Calculated properties

When hexagonal Ca3 Ga1 Na3 P4 (space group No. 186) is calculated with r2SCAN, the longitudinal e<sub>max</sub> is 0.62 C m⁻², the effective d<sub>33</sub> along the optimum direction is 8.9 pC/N, the maximum shear piezoelectric charge constant is 10.7 pC/N, the hydrostatic piezoelectric strain coefficient (magnitude) is 0.2 pC/N, the maximum longitudinal piezoelectric voltage coefficient g<sub>33</sub>* is 59.9 mV m/N and the highest electromechanical coupling constant K² (thickness mode) is 2.9 %. We ran r2SCAN on monoclinic Na1 Nb1 S6 (space group No. 9) (remark: without LO-TO splitting) and found that its highest optical phonon frequency at Γ is 521 cm^-1. We ran r2SCAN+U and HSE06 on orthorhombic O7 P2 V1 (space group No. 43) and found that its ν of the strongest IR band is 1265 cm^-1, its highest infrared intensity among the vibrational modes is 1415 km/mol, its sum of infrared (IR) band intensities is 8521 km/mol and its highest LO frequency of the IR-active modes is 1368 cm^-1. When δ-chromium is calculated with r2SCAN, the phonon free energy at 50 K is 47 meV per atom, the phonon free energy at 100 K is 46 meV per atom, the phonon free energy at 200 K is 37 meV per atom, the phonon free energy at 298 K is 18 meV per atom, the phonon free energy at 600 K is -80 meV per atom and the phonon free energy at 1000 K is -268 meV per atom. We ran r2SCAN on monoclinic As4 Hf2 Ni2 Rh2 Ti1 (space group No. 6) (temperature: 600 K) (remark: metallic, and in good metals electrons carry most of the heat; the lattice part leaves out scattering by electrons, so may be too high) and found that its lattice thermal conductivity (k<sub>L</sub>) is 2.0 W/m-K, its κ<sub>L</sub> (isotopically pure) is 2.0 W/m-K, its κ<sub>L</sub> at 100 nm grain size is 1.5 W/m-K, its lattice thermal diffusivity is 0.79 mm²/s, its constant-volume heat capacity is 2.54 MJ/(m³ K) and its C<sub>v</sub>-weighted anharmonic phonon linewidth as % of frequency is 3.3. When monoclinic Ba3 O9 Pt1 Ru1 Y1 (space group No. 12) (temperature: 300 K) is calculated with r2SCAN, the phonon frequency below which 50% of the heat is carried for a grain size of 100 nm is 59 cm^-1 and the phonon frequency below which 90% of the heat is carried for a grain size of 100 nm is 235 cm^-1. When monoclinic Ca1 Cu2 Sn2 (space group No. 12) is calculated with r2SCAN, the root-mean-square displacement of tin atoms along a at 298 K is 0.103 Å, the RMS atomic displacement (Sn, b axis, 298 K) is 0.102 Å and the rms thermal displacement of Sn atoms parallel to c at 298 K is 0.084 Å. We ran r2SCAN+rVV10 on monoclinic Ba2 Se4 Si1 (space group No. 11) (temperature: 600 K) and found that its phonon frequency below which 50% of the heat is carried for a grain size of 100 nm is 32 cm^-1 and its phonon frequency below which 90% of the heat is carried for a grain size of 100 nm is 116 cm^-1. When electrons in tetragonal B2 Rh5 Sc2 Si1 (space group No. 127) is calculated with HSE06 + SOC, the Seebeck coefficient α for a doping density of 1e+18/cm³ at 900 K is -25 uV/K, the Seebeck coefficient α for a doping density of 1e+19/cm³ at 900 K is -25 uV/K, the Seebeck coefficient α for a doping density of 1e+20/cm³ at 900 K is -25 uV/K and the Seebeck coefficient α for a doping density of 1e+21/cm³ at 900 K is -19 uV/K. When monoclinic ordered Mg<sub>0.5</sub>Hg<sub>0.5</sub>S (space group No. 8) is calculated with r2SCAN, the P<sub>s</sub> is 54.7 μC/cm2, the upper limit of the energy barrier to polarisation reversal is 73.6 meV per atom, the polar well depth ΔE per atom (upper bound) is 50.8 meV per atom, the upper limit of the intrinsic coercive field is 27.6 MV/cm and the energy difference ΔE (non-polar reference minus polar structure) is 50.8 meV per atom. We ran r2SCAN + SOC on tetragonal H5 La2 (space group No. 141) (remark: The undoped crystal's own electrons and holes change the coefficient by 10 μV/K or more up to 10²¹ per cm³ at 300 K, up to 10²¹ at 600 K and up to 10²¹ at 900 K, and the second set's often at heavier doping and lower temperature too. Those values, of which some even have their sign reversed, hang on the overlap, and on giving electrons and holes the same relaxation time. r2SCAN can close a real gap. HSE06 gives these bands no gap) and found that its a-axis electrical conductivity per relaxation time σ/τ of the undoped material at 300 K is 70 ×10¹⁸ per Ω m s, its a-axis electrical conductivity per relaxation time σ/τ of the undoped material at 600 K is 75 ×10¹⁸ per Ω m s, its a-axis electrical conductivity per relaxation time σ/τ of the undoped material at 900 K is 80 ×10¹⁸ per Ω m s, its c-axis electrical conductivity per relaxation time σ/τ of the undoped material at 300 K is 180 ×10¹⁸ per Ω m s, its c-axis electrical conductivity per relaxation time σ/τ of the undoped material at 600 K is 180 ×10¹⁸ per Ω m s and its c-axis electrical conductivity per relaxation time σ/τ of the undoped material at 900 K is 180 ×10¹⁸ per Ω m s. When hexagonal MoTe<sub>2</sub> (molybdenum ditelluride) (space group No. 187) (temperature: 300 K) is calculated with r2SCAN+rVV10, the a-axis lattice thermal conductivity of a single 100 nm grain is 13 W/m-K, the κ<sub>L</sub> ∥ b (within one 100 nm grain) is 13 W/m-K and the c-axis lattice thermal conductivity of a single 100 nm grain is 0.41 W/m-K. We ran HSE06 on hexagonal Co1 Na6 Se4 (space group No. 186) and found that its high-frequency relative permittivity is 4.07, its refractive index is 2.02, its Δn is 0.034, its optical reflectivity at photon energies below E<sub>g</sub> is 0.114 and its electronic polarizability is 31.9 Å³ per formula unit. When CsNiPdF5 (space group Imma) (at 300 K) is calculated with r2SCAN+U, the phonon frequency below which 50% of the heat is carried for a grain size of 100 nm is 117 cm^-1 and the phonon frequency below which 90% of the heat is carried for a grain size of 100 nm is 339 cm^-1. We ran r2SCAN+U on trigonal Ba3 Nb2 O9 Ti1 (space group No. 164) and found that its average Ba vibrational frequency ω<sub>av</sub> is 111 cm^-1, its average Ti vibrational frequency ω<sub>av</sub> is 280 cm^-1, its average Nb vibrational frequency ω<sub>av</sub> is 239 cm^-1 and its average O vibrational frequency ω<sub>av</sub> is 381 cm^-1. We ran HSE06 + SOC on electrons in orthorhombic ordered Mg<sub>0.5</sub>Zn<sub>0.5</sub>Se (space group No. 31) and found that its Seebeck coefficient α for a doping density of 1e+18/cm³ at 300 K is -271 uV/K, its Seebeck coefficient α for a doping density of 1e+19/cm³ at 300 K is -105 uV/K and its Seebeck coefficient α for a doping density of 1e+20/cm³ at 300 K is -27 uV/K. We ran r2SCAN on trigonal Al1 F6 In1 Sr1 (space group No. 149) and found that its powder SHG coefficient is 0.87 pm/V, its largest nonlinear optical coefficient d with fundamental and second harmonic polarised in the same direction is 1.26 pm/V and its Miller coefficient is 0.377 pm/V. We ran r2SCAN on monoclinic Cu1 Sc1 Se2 (space group No. 12) (temperature: 300 K) and found that its lattice thermal conductivity (k<sub>L</sub>) is 3.1 W/m-K, its κ<sub>L</sub> (isotopically pure) is 3.1 W/m-K, its κ<sub>L</sub> at 100 nm grain size is 1.9 W/m-K, its lattice thermal diffusivity is 1.6 mm²/s, its constant-volume heat capacity is 1.90 MJ/(m³ K) and its C<sub>v</sub>-weighted anharmonic phonon linewidth as % of frequency is 3.2. When MgInAlTe4 (space group I-4) is calculated with r2SCAN, the powder SHG coefficient is 44.0 pm/V, the largest nonlinear optical coefficient d with fundamental and second harmonic polarised in the same direction is 60.1 pm/V and the Miller coefficient is 0.196 pm/V. We ran HSE06 on tetragonal Fe1 Ge1 O6 Sb1 (space group No. 102) and found that its high-frequency relative permittivity is 4.40, its refractive index is 2.10, its Δn is 0.123, its optical reflectivity at photon energies below E<sub>g</sub> is 0.126 and its electronic polarizability is 11.9 Å³ per formula unit. We ran HSE06 + SOC on holes in monoclinic Ca1 O8 P2 Ti1 (space group No. 12) and found that its Seebeck coefficient α for a doping density of 1e+18/cm³ at 300 K is 725 uV/K, its Seebeck coefficient α for a doping density of 1e+19/cm³ at 300 K is 526 uV/K, its Seebeck coefficient α for a doping density of 1e+20/cm³ at 300 K is 328 uV/K and its Seebeck coefficient α for a doping density of 1e+21/cm³ at 300 K is 135 uV/K. When Ba3Sc4O9 (space group R-3) is calculated with r2SCAN, the nearest-neighbour Sc–O distance is 2.07 Å and the nearest-neighbour Ba–O distance is 2.68 Å. We ran r2SCAN on CdSb-type zinc monoarsenide and found that its mean energy of the longitudinal polar phonons is 21 meV. When orthorhombic Hg(OH)F (mercury(II) hydroxide fluoride) (space group No. 19) (temperature: 300 K) is calculated with r2SCAN, the lattice thermal conductivity (k<sub>L</sub>) is 2.2 W/m-K, the κ<sub>L</sub> (isotopically pure) is 2.2 W/m-K, the κ<sub>L</sub> at 100 nm grain size is 1.9 W/m-K, the lattice thermal diffusivity is 1.0 mm²/s, the constant-volume heat capacity is 2.23 MJ/(m³ K) and the C<sub>v</sub>-weighted anharmonic phonon linewidth as % of frequency is 5.4.